Relaxed structures from a DFT study of an O vacancy near the interface of SiO2 on Si0.5Ge0.5(001) strained to Si

They can include metastable forms and reference structures, such as a clean host or a free molecule. Learned potentials proposed many of the starting structures, and made any amorphous part.

A reaction's end (FGe44H7O68Si89), relaxed in r2SCAN:
209
Lattice="10.8886 0 0 0 10.8886 0 0.5626 0.159 30.5215" pbc="T T T"
O 2.871 8.157 0.137
O 8.386 2.666 0.252
Si 4.408 4.151 0.621
Si 1.698 7.082 0.588
Si 3.941 9.319 0.629
Si 1.325 1.245 0.709
Si 9.148 9.108 0.744
Si 7.287 1.542 0.76
Si 9.454 3.783 0.836
Si 7.51 7.351 0.76
Si 2.809 5.392 1.867
Ge 5.628 8.228 1.945
Ge 5.727 2.803 2.046
Si 8.32 5.496 1.998
Ge 0.146 8.232 1.965
Si 2.813 10.875 2.007
Si 8.284 10.821 2.117
Ge 0.11 2.634 2.179
Ge 4.213 6.76 3.309
Ge 4.224 1.389 3.36
Si 1.543 4.082 3.399
Ge 9.721 6.792 3.433
Si 1.496 9.549 3.438
Si 7.029 4.158 3.476
Si 6.887 9.552 3.488
Ge 9.626 1.264 3.561
Si 2.885 8.171 4.748
Si 2.898 2.765 4.797
Ge 5.564 5.431 4.838
Si 8.315 8.193 4.802
Si 8.329 2.762 4.86
Ge 0.182 5.396 4.857
Ge 0.151 10.808 4.935
Ge 5.539 10.899 4.875
Ge 1.556 1.382 6.232
Ge 1.581 6.812 6.225
Ge 6.983 6.824 6.23
Si 4.164 9.507 6.224
Ge 6.973 1.392 6.256
Si 4.206 4.081 6.25
Si 9.673 4.065 6.263
Si 9.62 9.484 6.285
Si 8.31 5.407 7.626
Ge 5.586 8.213 7.643
Si 2.847 10.849 7.633
Ge 0.168 2.743 7.676
Ge 5.599 2.769 7.673
Si 2.882 5.419 7.658
Ge 0.161 8.167 7.653
Si 8.298 10.866 7.659
Ge 4.191 1.347 9.023
Ge 9.661 6.76 9.041
Ge 9.644 1.351 9.082
Si 1.558 4.076 9.07
Si 7 4.097 9.074
Ge 4.218 6.809 9.077
Si 1.521 9.528 9.06
Si 6.957 9.546 9.068
Si 8.313 8.163 10.403
Si 2.897 2.729 10.456
Si 8.324 2.764 10.495
Ge 5.618 5.416 10.491
Ge 11.046 5.383 10.472
Si 2.866 8.212 10.469
Ge 11.034 10.842 10.493
Ge 5.555 10.885 10.467
Si 9.603 9.477 11.828
Ge 1.58 1.342 11.879
Ge 6.915 1.414 11.88
Si 4.225 4.062 11.873
Si 9.692 4.068 11.919
Ge 1.548 6.787 11.864
Ge 7.029 6.812 11.887
Si 4.179 9.564 11.89
Ge 10.973 8.128 13.235
Ge 5.597 8.226 13.225
Si 8.215 10.806 13.164
Ge 11.11 2.722 13.299
Si 2.92 5.407 13.259
Si 8.371 5.426 13.318
Ge 5.56 2.797 13.39
Si 2.869 10.873 13.368
Ge 9.62 1.225 14.487
Ge 4.294 6.8 14.639
Si 1.476 9.412 14.622
Si 1.628 4.089 14.699
Si 7.034 4.146 14.746
Si 6.911 9.557 14.673
Ge 9.674 6.795 14.803
Ge 4.176 1.399 14.859
Si 8.37 2.628 15.931
Si 10.933 10.725 15.887
Si 2.832 8.081 15.996
Ge 11.162 5.383 16.148
Si 8.281 8.287 16.077
Ge 5.831 5.683 16.16
Ge 5.601 10.872 16.203
Si 3.084 3.035 16.28
O 1.042 0.959 16.557
Si 10.002 3.638 17.248
Si 7.277 1.199 17.421
Si 3.939 9.578 17.359
Si 9.423 9.799 17.407
Si 1.923 6.493 17.485
Si 4.399 4.511 17.552
Si 0.713 2.041 17.716
O 2.226 2.701 17.742
Ge 6.927 7.263 17.739
O 3.17 5.562 18.048
H 2.9 10.454 17.954
O 8.387 10.976 17.959
H 3.263 1.947 18.564
O 6.717 2.167 18.614
H 9.511 4.006 18.59
O 1.129 7.158 18.746
O 10.018 8.961 18.693
F 4.054 1.52 18.901
Si 5.316 8.588 18.904
O 11.19 1.222 19.048
Si 6.055 3.567 19.151
O 7.328 4.606 19.351
O 9.563 6.413 19.424
Si 10.637 7.645 19.434
Si 7.953 6.099 19.609
O 5.922 9.865 19.76
O 4.773 7.518 20.037
Si 10.848 1.217 20.628
O 5.468 3.306 20.631
O 11.042 8.109 20.931
O 9.256 1.093 20.954
O 0.504 2.609 21.214
O 7.735 6.411 21.205
O 0.664 10.77 21.234
O 4.68 0.816 21.347
Si 5.61 10.406 21.263
O 3.074 2.849 21.584
Si 4.541 7.66 21.642
Si 4.609 2.396 21.652
O 1.524 4.958 21.903
Si 10.932 9.414 21.88
O 7.017 10.803 21.926
O 3.018 7.225 21.963
O 4.851 9.201 22.049
Si 8.575 0.187 22.128
Si 1.629 3.334 22.112
O 9.352 9.657 22.156
O 5.518 6.693 22.485
Si 7.033 6.16 22.65
Si 2.302 6.051 22.811
O 5.238 2.644 23.126
O 7.049 4.591 23.073
O 0.814 9.154 23.267
O 8.774 0.932 23.541
O 1.32 2.887 23.63
O 3.449 5.215 23.59
O 1.345 6.685 23.941
O 7.724 6.996 23.856
Si 6.235 3.545 24.016
H 1.84 3.255 24.351
Si 0.682 8.066 24.452
O 10.034 7.767 24.761
O 7.208 2.568 24.858
Si 8.1 1.222 24.973
O 5.376 4.394 25.101
Si 3.937 5.117 25.119
Si 8.594 7.239 25.198
O 7.191 10.829 25.423
O 2.791 4.194 25.815
O 4.052 6.579 25.789
O 1.382 8.628 25.776
O 9.319 1.478 26.005
O 8.736 5.834 26.014
O 7.965 8.385 26.164
O 5.444 8.841 26.186
Si 6.886 9.57 26.409
H 2.841 10.611 26.367
O 0.787 2.689 26.659
Si 4.556 7.665 26.884
Si 2.161 9.442 26.933
Si 10.175 2.248 27.13
Si 2.065 3.567 27.115
O 9.392 3.631 27.484
Si 8.995 5.209 27.487
O 3.268 8.399 27.542
O 3.145 2.622 27.854
O 5.317 4.162 27.902
O 6.923 10.173 27.92
O 5.429 6.842 27.985
O 1.649 4.786 28.081
O 1.107 9.952 28.055
O 5.412 1.46 28.244
O 10.211 6.051 28.186
O 7.628 5.37 28.331
O 10.361 1.187 28.35
Si 4.603 2.832 28.515
Si 6.04 5.462 28.578
Si 6.179 0.237 28.995
Si 0.604 5.542 29.05
Si 11.035 10.775 29.064
O 9.927 9.76 29.689
O 1.423 6.731 29.781
O 5.112 10.226 29.823
H 7.768 7.277 29.852
O 7.267 0.919 29.971
O 4.467 3.134 30.102
O 10.926 4.477 30.116
O 5.759 5.402 30.183
H 2.476 2.315 30.252
O 0.971 0.355 30.369

A reaction's end (FGe44H7O68Si89), relaxed in r2SCAN:
209
Lattice="10.8886 0 0 0 10.8886 0 0.5626 0.159 30.5215" pbc="T T T"
O 2.861 8.145 0.146
O 8.378 2.652 0.254
Si 4.381 4.135 0.636
Si 1.693 7.067 0.601
Si 3.924 9.311 0.64
Si 1.309 1.222 0.713
Si 9.129 9.088 0.737
Si 7.276 1.535 0.77
Si 9.45 3.765 0.841
Si 7.491 7.335 0.754
Si 2.793 5.38 1.884
Ge 5.614 8.214 1.945
Ge 5.705 2.783 2.048
Si 8.304 5.479 1.988
Ge 0.126 8.213 1.961
Si 2.796 10.859 2.015
Si 8.27 10.803 2.115
Ge 0.1 2.615 2.183
Ge 4.201 6.75 3.313
Ge 4.208 1.369 3.364
Si 1.525 4.065 3.404
Ge 9.701 6.772 3.425
Si 1.474 9.531 3.435
Si 7.01 4.143 3.468
Si 6.872 9.535 3.486
Ge 9.611 1.243 3.56
Si 2.864 8.156 4.745
Si 2.878 2.744 4.794
Ge 5.548 5.413 4.835
Si 8.296 8.169 4.795
Si 8.308 2.743 4.851
Ge 0.157 5.378 4.853
Ge 0.133 10.786 4.934
Ge 5.521 10.877 4.873
Ge 1.539 1.359 6.228
Ge 6.952 1.374 6.249
Si 4.183 4.062 6.24
Ge 1.555 6.797 6.214
Ge 6.966 6.8 6.226
Si 4.144 9.489 6.22
Si 9.65 4.044 6.256
Si 9.601 9.459 6.275
Si 2.852 5.401 7.64
Si 8.288 5.38 7.624
Ge 11.026 8.145 7.648
Ge 5.565 8.188 7.633
Si 2.828 10.829 7.632
Si 8.277 10.839 7.641
Ge 0.145 2.718 7.663
Ge 5.57 2.75 7.66
Ge 4.17 1.331 9.021
Ge 9.637 6.738 9.035
Ge 9.622 1.32 9.062
Si 1.528 4.06 9.05
Si 6.969 4.069 9.065
Ge 4.189 6.783 9.055
Si 1.5 9.505 9.053
Si 6.939 9.521 9.051
Si 2.872 2.728 10.438
Si 8.286 8.141 10.396
Ge 5.546 10.86 10.448
Si 8.282 2.712 10.47
Ge 11.012 5.349 10.46
Ge 5.586 5.398 10.473
Si 2.846 8.181 10.453
Ge 11.011 10.821 10.48
Ge 1.548 1.348 11.849
Ge 1.532 6.747 11.838
Si 9.582 9.454 11.816
Ge 6.904 1.357 11.893
Si 4.21 4.042 11.865
Si 9.626 4.027 11.877
Ge 6.983 6.797 11.874
Si 4.172 9.538 11.858
Ge 10.95 8.088 13.192
Ge 5.582 8.228 13.235
Si 8.205 10.752 13.201
Ge 11.033 2.697 13.26
Si 2.907 5.389 13.251
Si 8.284 5.36 13.277
Si 2.874 10.88 13.295
Ge 5.542 2.758 13.374
Ge 9.586 1.206 14.517
Si 1.47 9.44 14.496
Si 1.561 4.058 14.622
Ge 4.267 6.814 14.643
Ge 9.601 6.733 14.696
Si 6.909 9.506 14.744
Ge 4.171 1.357 14.84
Si 6.965 4.108 14.771
Si 10.94 10.652 15.828
Si 2.809 8.192 15.917
Si 8.34 2.613 15.976
Ge 11.092 5.391 16.033
Si 8.254 8.109 16.099
Si 2.967 2.957 16.175
Ge 5.74 5.632 16.201
Ge 5.623 10.894 16.264
O 1.05 0.793 16.615
Si 10.073 3.595 17.171
Si 1.749 6.657 17.304
Si 9.488 9.611 17.321
Si 4.054 4.572 17.394
Si 4.029 9.511 17.39
Si 7.419 1.092 17.52
Si 0.757 1.961 17.697
O 2.246 2.614 17.671
O 2.923 5.677 17.83
O 8.48 10.793 17.829
Ge 7.03 6.992 17.852
F 6.568 3.893 18.058
H 3.129 10.406 18.174
H 9.65 4.03 18.51
H 4.362 3.934 18.677
O 1.155 7.31 18.665
O 10.005 8.944 18.727
Si 5.448 8.458 18.895
O 7.276 1.771 19.033
O 11.166 1.219 19.052
Si 6.951 3.285 19.478
Si 10.742 7.728 19.495
O 9.767 6.438 19.646
O 6.048 9.795 19.682
Si 8.222 5.979 19.84
O 8.068 4.341 19.978
O 4.826 7.503 20.087
O 5.747 3.295 20.527
Si 10.938 1.315 20.644
O 11.235 8.245 20.944
O 4.767 0.891 21.042
O 9.36 1.255 21.051
O 0.684 2.716 21.102
Si 5.7 10.461 21.124
O 7.783 6.519 21.318
O 0.753 10.897 21.313
O 3.279 3.032 21.38
Si 4.762 2.444 21.5
Si 4.596 7.758 21.672
O 7.074 10.927 21.82
O 1.639 5.052 21.855
Si 11.011 9.523 21.902
Si 1.825 3.43 21.985
O 3.073 7.361 22.027
O 4.912 9.324 21.983
Si 8.631 0.253 22.108
O 9.403 9.721 22.053
O 5.558 6.83 22.577
Si 7.05 6.24 22.74
Si 2.353 6.146 22.81
O 5.334 2.611 23.007
O 7.021 4.657 23.116
O 0.789 9.248 23.338
O 1.597 2.873 23.481
O 8.79 0.873 23.583
O 3.484 5.297 23.599
O 1.341 6.746 23.91
Si 6.237 3.53 23.99
O 7.751 7.041 23.954
H 2.017 3.286 24.242
Si 0.7 8.114 24.481
O 7.219 2.558 24.823
O 10.07 7.794 24.851
Si 8.09 1.203 24.989
O 5.319 4.29 25.088
Si 3.933 5.108 25.129
Si 8.63 7.267 25.288
O 7.166 10.825 25.445
O 2.745 4.205 25.778
O 1.453 8.641 25.789
O 4.092 6.537 25.85
O 9.289 1.47 26.038
O 8.75 5.845 26.072
O 5.464 8.812 26.197
O 8.001 8.412 26.251
Si 6.885 9.572 26.444
H 2.889 10.622 26.443
O 0.771 2.669 26.632
Si 4.582 7.649 26.924
Si 2.2 9.443 26.975
Si 10.171 2.235 27.146
Si 2.039 3.563 27.085
O 9.406 3.623 27.513
Si 8.998 5.197 27.536
O 3.297 8.388 27.58
O 3.134 2.633 27.82
O 5.299 4.176 27.912
O 6.894 10.183 27.946
O 5.464 6.85 28.032
O 1.62 4.775 28.056
O 1.121 9.932 28.082
O 10.198 6.049 28.244
O 5.388 1.473 28.257
O 10.378 1.172 28.359
O 7.627 5.329 28.372
Si 4.576 2.844 28.514
Si 6.042 5.452 28.614
Si 6.147 0.25 29.014
Si 0.607 5.52 29.068
Si 11.03 10.751 29.078
O 9.909 9.737 29.68
O 1.443 6.701 29.786
H 7.744 7.272 29.846
O 5.078 10.239 29.837
O 7.244 0.924 29.98
O 4.415 3.147 30.098
O 10.947 4.442 30.13
H 2.448 2.266 30.225
O 5.752 5.385 30.214
O 0.94 0.319 30.402

A reaction's end (FGe44H7O68Si89), relaxed in r2SCAN:
209
Lattice="10.8886 0 0 0 10.8886 0 0.5626 0.159 30.5215" pbc="T T T"
O 2.871 8.154 0.134
O 8.389 2.661 0.254
Si 4.4 4.149 0.621
Si 1.696 7.082 0.586
Si 3.942 9.316 0.625
Si 1.323 1.238 0.706
Si 9.148 9.101 0.747
Si 7.288 1.537 0.758
Si 9.454 3.781 0.838
Si 7.511 7.346 0.765
Si 2.807 5.393 1.87
Ge 5.63 8.228 1.945
Ge 5.727 2.8 2.041
Si 8.322 5.492 2.002
Ge 0.149 8.229 1.967
Si 2.815 10.871 2.005
Si 8.288 10.819 2.117
Ge 0.118 2.637 2.176
Ge 4.217 6.76 3.309
Ge 4.228 1.386 3.357
Si 1.548 4.081 3.402
Ge 9.726 6.788 3.434
Si 1.502 9.547 3.438
Si 7.03 4.153 3.475
Si 6.892 9.55 3.488
Ge 9.634 1.262 3.558
Si 2.905 2.763 4.797
Ge 5.57 5.431 4.838
Si 2.892 8.171 4.75
Si 8.322 8.191 4.802
Si 8.337 2.761 4.859
Ge 0.188 5.395 4.86
Ge 0.158 10.809 4.935
Ge 5.546 10.898 4.873
Ge 1.566 1.38 6.233
Ge 1.589 6.811 6.227
Ge 6.991 6.821 6.23
Si 4.174 9.508 6.225
Ge 6.982 1.39 6.254
Si 4.215 4.079 6.25
Si 9.682 4.063 6.264
Si 9.629 9.483 6.284
Si 8.322 5.407 7.627
Ge 5.598 8.213 7.644
Si 2.861 10.851 7.636
Ge 0.181 2.744 7.677
Ge 5.611 2.768 7.671
Si 2.892 5.419 7.659
Ge 0.171 8.167 7.653
Si 8.309 10.865 7.658
Ge 4.205 1.351 9.027
Ge 9.673 6.761 9.043
Ge 9.658 1.349 9.081
Si 1.571 4.077 9.073
Si 7.015 4.093 9.073
Ge 4.231 6.808 9.075
Si 1.536 9.525 9.059
Si 6.971 9.546 9.069
Si 8.327 8.167 10.407
Si 2.915 2.737 10.464
Si 8.341 2.762 10.495
Ge 5.634 5.415 10.486
Ge 11.06 5.385 10.473
Si 2.88 8.208 10.47
Ge 11.054 10.843 10.488
Ge 5.572 10.887 10.469
Si 9.629 9.479 11.826
Ge 1.596 1.344 11.877
Ge 6.935 1.413 11.883
Si 4.247 4.074 11.88
Si 9.71 4.067 11.92
Ge 1.565 6.782 11.87
Ge 7.043 6.807 11.884
Si 4.194 9.564 11.886
Ge 10.992 8.127 13.239
Ge 5.61 8.221 13.216
Si 8.251 10.813 13.163
Ge 0.245 2.728 13.301
Si 2.937 5.41 13.276
Si 8.388 5.426 13.318
Ge 5.587 2.805 13.39
Si 2.887 10.876 13.364
Ge 9.644 1.241 14.496
Si 1.486 9.426 14.621
Si 6.954 9.534 14.646
Si 1.67 4.064 14.714
Ge 4.297 6.826 14.656
Ge 4.202 1.402 14.845
Si 7.058 4.152 14.756
Ge 9.696 6.787 14.805
Si 10.951 10.736 15.895
Si 8.415 2.651 15.951
Si 2.847 8.133 16.025
Ge 0.3 5.368 16.137
Si 8.296 8.269 16.083
Ge 5.66 10.871 16.139
Ge 5.839 5.692 16.157
Si 3.103 2.984 16.322
O 1.079 0.935 16.587
Si 10.072 3.62 17.277
Si 4.002 9.649 17.347
Si 7.3 1.193 17.389
Si 9.436 9.794 17.399
Si 4.42 4.484 17.527
Si 1.919 6.513 17.468
Ge 6.931 7.252 17.749
Si 0.797 2.023 17.757
O 2.298 2.666 17.774
H 3.069 10.627 17.972
O 8.399 10.972 17.952
O 3.185 5.573 18.057
O 6.631 2.126 18.558
H 9.573 4.009 18.61
O 10.039 8.946 18.674
O 1.138 7.128 18.765
Si 5.347 8.631 18.893
O 11.205 1.21 19.07
Si 6.056 3.551 19.137
O 7.345 4.566 19.33
O 9.56 6.403 19.425
Si 10.636 7.633 19.437
Si 7.954 6.069 19.606
H 3.413 5.537 19.677
O 6.003 9.876 19.753
O 4.7 7.626 20.019
F 3.793 5.232 20.492
Si 10.839 1.235 20.644
O 5.487 3.218 20.601
O 9.239 1.129 20.949
O 11.024 8.113 20.931
O 4.61 0.814 21.176
O 0.489 2.632 21.221
O 7.719 6.371 21.197
Si 5.606 10.441 21.23
O 0.626 10.78 21.267
Si 4.577 2.371 21.624
O 3.048 2.83 21.621
Si 4.508 7.709 21.637
O 1.485 4.983 21.94
Si 10.875 9.418 21.88
O 6.968 10.926 21.931
O 2.987 7.321 22.024
O 4.86 9.248 22.04
Si 8.547 0.217 22.111
Si 1.609 3.358 22.13
O 9.279 9.659 22.087
O 5.506 6.746 22.457
Si 6.991 6.148 22.636
Si 2.299 6.082 22.813
O 6.964 4.576 23.046
O 5.237 2.554 23.093
O 0.721 9.156 23.283
O 8.799 0.902 23.546
O 1.285 2.902 23.643
O 3.453 5.236 23.574
O 7.701 6.954 23.853
Si 6.197 3.495 23.989
O 1.348 6.699 23.965
H 1.781 3.29 24.371
Si 0.645 8.06 24.463
O 7.206 2.547 24.823
O 10.007 7.72 24.777
Si 8.101 1.206 24.965
O 5.323 4.308 25.087
Si 3.921 5.1 25.105
Si 8.562 7.205 25.201
O 7.189 10.814 25.415
O 2.746 4.212 25.799
O 4.084 6.551 25.788
O 1.335 8.648 25.783
O 9.305 1.475 26.011
O 8.697 5.805 26.025
O 7.934 8.36 26.158
O 5.423 8.845 26.192
Si 6.873 9.562 26.404
H 2.846 10.593 26.373
O 0.774 2.687 26.671
Si 4.551 7.652 26.883
Si 2.149 9.431 26.935
Si 10.163 2.24 27.139
Si 2.054 3.57 27.111
O 9.376 3.618 27.503
Si 8.983 5.196 27.498
O 3.245 8.366 27.527
O 3.152 2.629 27.83
O 5.322 4.168 27.903
O 6.919 10.172 27.913
O 5.432 6.848 27.993
O 1.653 4.781 28.092
O 1.119 9.951 28.076
O 5.413 1.465 28.247
O 10.21 6.042 28.176
O 10.353 1.173 28.354
O 7.629 5.369 28.36
Si 4.603 2.838 28.508
Si 6.039 5.467 28.588
Si 6.178 0.237 28.991
Si 0.601 5.541 29.049
Si 11.03 10.766 29.073
O 9.923 9.745 29.69
O 1.416 6.732 29.782
O 5.111 10.224 29.819
H 7.772 7.274 29.857
O 7.269 0.913 29.969
O 4.453 3.141 30.096
O 10.919 4.48 30.116
H 2.473 2.288 30.23
O 5.748 5.408 30.191
O 0.947 0.35 30.389

A reaction's end (FGe44H7O68Si89), relaxed in r2SCAN:
209
Lattice="10.8886 0 0 0 10.8886 0 0.5626 0.159 30.5215" pbc="T T T"
O 2.866 8.151 0.138
O 8.379 2.664 0.252
Si 4.398 4.139 0.643
Si 1.697 7.075 0.593
Si 3.933 9.315 0.63
Si 1.316 1.226 0.713
Si 7.498 7.339 0.748
Si 9.134 9.095 0.736
Si 7.282 1.542 0.77
Si 9.454 3.771 0.841
Si 2.798 5.385 1.873
Ge 5.619 8.216 1.936
Si 8.31 5.486 1.985
Ge 0.133 8.221 1.956
Si 2.807 10.866 2.008
Ge 5.717 2.789 2.055
Si 8.274 10.809 2.112
Ge 0.101 2.615 2.18
Ge 4.203 6.754 3.305
Ge 4.212 1.376 3.36
Si 1.526 4.07 3.392
Ge 9.705 6.782 3.42
Si 1.481 9.54 3.427
Si 7.018 4.153 3.469
Si 6.872 9.541 3.478
Ge 9.612 1.247 3.558
Si 2.866 8.16 4.735
Si 8.311 2.75 4.847
Si 2.876 2.751 4.783
Ge 0.16 5.382 4.843
Ge 5.548 5.419 4.83
Si 8.296 8.177 4.787
Ge 0.135 10.791 4.928
Ge 5.522 10.882 4.866
Ge 1.537 1.368 6.217
Ge 6.951 1.382 6.238
Si 4.178 4.067 6.229
Si 9.651 4.052 6.246
Ge 1.557 6.802 6.204
Ge 6.965 6.81 6.217
Si 4.142 9.494 6.21
Si 9.597 9.469 6.267
Ge 5.563 2.752 7.647
Si 2.851 5.405 7.631
Si 8.287 5.387 7.61
Ge 11.022 8.15 7.631
Ge 5.561 8.195 7.623
Si 2.824 10.834 7.617
Si 8.27 10.85 7.634
Ge 0.142 2.725 7.653
Ge 4.169 1.327 9.007
Si 1.525 4.064 9.04
Si 6.955 4.081 9.043
Ge 9.637 6.744 9.019
Ge 4.185 6.791 9.046
Si 1.49 9.513 9.034
Si 6.931 9.53 9.042
Ge 9.613 1.335 9.052
Si 2.871 2.725 10.418
Si 8.263 2.731 10.448
Ge 11.012 5.359 10.448
Si 8.284 8.148 10.374
Si 2.833 8.188 10.434
Ge 5.586 5.411 10.462
Ge 10.998 10.825 10.46
Ge 5.527 10.852 10.45
Ge 1.545 1.34 11.82
Si 4.2 4.051 11.836
Ge 1.526 6.763 11.831
Si 9.575 9.454 11.799
Ge 6.892 1.366 11.867
Si 9.598 4.057 11.851
Ge 6.984 6.819 11.86
Si 4.146 9.524 11.863
Ge 11.008 2.703 13.184
Si 2.908 5.4 13.23
Ge 10.936 8.093 13.194
Ge 5.568 8.214 13.239
Si 8.185 10.749 13.167
Ge 5.525 2.764 13.339
Si 8.297 5.416 13.281
Si 2.829 10.855 13.294
Ge 9.606 1.191 14.442
Si 1.488 4.09 14.537
Si 1.445 9.405 14.543
Si 6.968 4.121 14.711
Ge 4.302 6.763 14.668
Si 6.88 9.532 14.726
Ge 4.128 1.364 14.777
Ge 9.593 6.796 14.755
Si 8.371 2.635 15.838
Si 10.891 10.66 15.843
Si 2.838 8.147 15.931
Si 2.879 2.974 16.03
Ge 11.108 5.406 16.043
Si 8.213 8.2 16.149
Ge 5.587 10.938 16.214
Ge 5.795 5.563 16.253
O 1.035 0.798 16.586
Si 10.044 3.597 17.12
Si 4.047 4.452 17.302
Si 1.825 6.596 17.346
Si 7.328 1.268 17.392
Si 4.027 9.534 17.367
Si 9.378 9.773 17.392
O 2.194 2.673 17.556
Si 0.734 1.976 17.656
O 8.386 0.111 17.921
O 2.992 5.588 17.896
Ge 7.026 7.014 17.887
H 3.098 10.415 18.134
H 4.349 3.467 18.351
H 9.566 4.024 18.438
O 6.913 2.302 18.615
O 1.165 7.344 18.633
O 9.986 9.036 18.736
Si 5.401 8.48 18.911
O 11.209 1.23 19.032
F 5.801 4.707 19.345
Si 10.754 7.798 19.461
O 9.79 6.5 19.611
Si 6.788 3.494 19.689
O 5.961 9.819 19.726
Si 8.265 6.003 19.843
O 8.143 4.355 19.905
O 4.743 7.527 20.077
Si 11.022 1.322 20.63
O 11.25 8.29 20.917
O 9.441 1.286 21.046
O 6.137 2.88 21.001
O 0.843 2.691 21.069
Si 5.733 10.378 21.237
O 0.828 10.905 21.309
O 4.708 0.736 21.375
O 3.462 3.037 21.422
O 7.869 6.448 21.368
Si 4.629 7.665 21.686
Si 4.846 2.298 21.781
O 1.74 5.013 21.847
O 7.156 10.904 21.763
Si 11.075 9.545 21.918
Si 1.969 3.398 21.977
Si 8.687 0.308 22.114
O 3.1 7.352 22.095
O 5.104 9.161 22.107
O 9.484 9.79 22.137
O 5.554 6.604 22.468
Si 7.067 6.134 22.749
Si 2.38 6.114 22.842
O 7.066 4.559 23.172
O 5.24 2.552 23.334
O 0.872 9.217 23.336
O 1.721 2.82 23.465
O 8.744 1 23.565
O 3.499 5.282 23.66
O 1.308 6.689 23.899
O 7.657 7.001 23.979
Si 6.257 3.528 24.146
H 2.155 3.211 24.23
Si 0.681 8.07 24.459
O 10.015 7.798 24.719
Si 8.114 1.218 25.027
O 7.242 2.583 25.008
O 5.4 4.421 25.189
Si 3.957 5.136 25.19
Si 8.613 7.254 25.258
O 7.212 10.807 25.433
O 2.807 4.18 25.825
O 1.37 8.538 25.828
O 4.039 6.586 25.88
O 9.35 1.425 26.047
O 8.796 5.843 26.047
O 8.015 8.395 26.248
O 5.48 8.824 26.216
H 2.781 10.587 26.301
Si 6.912 9.567 26.445
O 0.788 2.675 26.645
Si 4.57 7.684 26.945
Si 2.146 9.428 26.935
Si 2.058 3.557 27.113
Si 10.19 2.237 27.156
O 9.402 3.619 27.496
Si 9.001 5.196 27.517
O 3.291 8.45 27.579
O 3.127 2.615 27.871
O 5.278 4.18 27.932
O 6.927 10.194 27.942
O 1.627 4.782 28.063
O 5.435 6.861 28.052
O 1.098 9.956 28.053
O 10.193 6.042 28.247
O 5.401 1.473 28.256
O 7.613 5.344 28.325
O 10.387 1.204 28.395
Si 4.581 2.837 28.536
Si 6.034 5.46 28.61
Si 6.165 0.251 29.009
Si 0.608 5.526 29.068
Si 11.035 10.764 29.081
O 9.913 9.751 29.681
O 1.438 6.715 29.781
H 7.758 7.271 29.839
O 5.098 10.231 29.826
O 7.252 0.929 29.983
O 4.44 3.131 30.123
O 10.956 4.447 30.134
H 2.445 2.288 30.234
O 5.775 5.382 30.216
O 0.97 0.307 30.398
